At the r2SCAN+rVV10 shifted to the HSE06 gap level, trigonal ScAgPo$_2$ [P$\bar{3}$m1] shows a refractive index in the long-wavelength limit of 3.87, a high-frequency dielectric constant of 15.0, an index of refraction at 589 nm of 3.98, a long-wavelength birefringence of 0.222, an optical birefringence at 589 nm of 0.504 and a photon energy hν at the 1 per micron onset of direct absorption of 1.25 eV.
According to r2SCAN, hexagonal TiNiGa [P$\bar{6}$2m] has a mean atomic spin moment of titanium including its induced spin density of 0.47 Bohr magnetons.
According to r2SCAN, monoclinic Zr$_2$CoAs [P2$_1$/m] has an electric field gradient V$_{zz}$ at Co of 2.64 ×10²¹ V/m², a quadrupole asymmetry parameter for cobalt of 0.73, an abs(C$_Q$) for Co of 26.8 MHz, a max. NQR freq. (Co) of 5.43 MHz, an electric field gradient V$_{zz}$ at As of 0.95 ×10²¹ V/m² and a quadrupole asymmetry parameter for arsenic of 0.50.
According to r2SCAN+rVV10, tetragonal TaSb [P4/nmm] has an absorption cross section per unit volume of a small sphere in water from 400 to 700 nm of 11 μm²/μm³ and an absorption cross section per unit volume of a small sphere in water from 700 to 1350 nm of 4.5 μm²/μm³.
According to r2SCAN, monoclinic ZrRuGa$_2$ [P2$_1$/m] has a N_4d(E$_F$) of Zr in states/(eV·Zr atom) of 0.75, a N_4d(E$_F$) of Ru in states/(eV·Ru atom) of 0.85, a N_4s(E$_F$) of Ga in states/(eV·Ga atom) of 0.026 and a N_4p(E$_F$) of Ga in states/(eV·Ga atom) of 0.21.
At the r2SCAN level, cubic NiAsP [P2$_1$3] shows an imaginary part of the dielectric constant due to interband transitions at 3 eV of 32 and an imaginary part of the dielectric constant due to interband transitions at 5 eV of 9.2.
At the r2SCAN level, YNi2IrB [P4/mmm] shows a heat of formation of -0.52 eV per atom.
According to r2SCAN+U+rVV10, TlPuVCl6 [P-31c] has a heat of formation of -1.83 eV per atom.